Simulation summary

We ran PET-OMAD-S (machine-learned potential) on In2B2As3Sb in Cm and found that its bulk modulus is 75 GPa.

When Li2SnGeSe3S in Cm, #8 is calculated with PBEsol, the bulk modulus is 27 GPa.

We ran PBEsol on Lu2B in Fm-3m, #225 and found that its bulk modulus is 82 GPa.

When In2Ga2P2SbAs in P2 is calculated with MACE-MPA-0 (machine-learned potential), the bulk modulus is 59 GPa.

We ran HSE06 on NiRh2 in I4/mmm and found that its bulk modulus is 262 GPa.

We ran PBEsol on InGa4AlNP5 in Cm, #8 and found that its bulk modulus is 90 GPa.

We ran HSE06 on LaZn5P in P4/mmm and found that its bulk modulus is 55 GPa.

We ran PBEsol on Ti3Pt3Ge2Pb in I-4m2, #119 and found that its bulk modulus is 156 GPa.

When HfMoSn2S8 in C2/m, #12 is calculated with PBEsol, the bulk modulus is 36 GPa.

We ran PET-OMat-S (machine-learned potential) on CaMg3Ta2N6 in P1 and found that its bulk modulus is 113 GPa.

We ran HSE06+D3(BJ) on ZrTiSe2Te2 in P3m1 and found that its bulk modulus is 40 GPa.

We ran LDA on BiSbTe3 in Cm, #8 and found that its bulk modulus is 37 GPa.

When Ag2ZnSiS2Te2 in C2, #5 is calculated with B3LYP, the bulk modulus is 41 GPa.

When CdZn5Se2Te4 in P3m1, #156 is calculated with Stillinger-Weber (force field), the bulk modulus is 60 GPa.

When MnMo3S8 in R-3m, #166 is calculated with rVV10, the bulk modulus is 42 GPa.

We ran PBEsol on Y3Fe2Cd in P4/mmm, #123 and found that its bulk modulus is 65 GPa.

When chalcopyrite AgAlS2 in I-42d is calculated with PET-OMAD-S (machine-learned potential), the bulk modulus is 71 GPa.

We ran PBEsol on TaTi5C4Si2 in P3m1, #156 and found that its bulk modulus is 208 GPa.

We ran SevenNet-0 (machine-learned potential) on LaMn2O6 in P-31m, #162 and found that its bulk modulus is 120 GPa.

We ran PBEsol on Cr4NiGaS8 in F-43m, #216 and found that its bulk modulus is 96 GPa.

When Cd2SnS2Se in P3m1, #156 is calculated with r2SCAN, the bulk modulus is 70 GPa.

We ran PBEsol on NaNbS3 in R-3, #148 and found that its bulk modulus is 34 GPa.

We ran PBEsol on YCuPdIn in F-43m, #216 and found that its bulk modulus is 107 GPa.

When SrMg2AsP in P3m1, #156 (m/n superlattice, m = 1, n = 1) is calculated with PET-MAD-S 1.6 (machine-learned potential), the bulk modulus is 50 GPa.

When ScNiSn in F-43m, #216 is calculated with MACE-MPA-0 (machine-learned potential), the bulk modulus is 83 GPa.

We ran SevenNet-0 (machine-learned potential) on HfRuRhIn in F-43m, #216 and found that its bulk modulus is 190 GPa.

We ran PBEsol on ZrTi3N4O2 in Cm, #8 and found that its bulk modulus is 183 GPa.

When La2Sn3SiSb2 in Fmmm, #69 is calculated with HSE06, the bulk modulus is 62 GPa.

When CaLa2Cd3 in P4/mmm, #123 is calculated with HSE06, the bulk modulus is 38 GPa.

When TaRuC in P-62m, #189 is calculated with PET-OMAD-S (machine-learned potential), the bulk modulus is 327 GPa.

When RbBeSb in P-6m2, #187 is calculated with PET-OMAD-S (machine-learned potential), the bulk modulus is 32 GPa.

We ran PBEsol on InAlSe3 in R32, #155 and found that its bulk modulus is 72 GPa.